Calculated properties

| compound | space group | theory | average distance between Sb and its 8 nearest neighbours [angstrom] |
|---|---|---|---|
| Ca6Pd2SbAu3 | Immm | DFT-r2SCAN | 3.185 |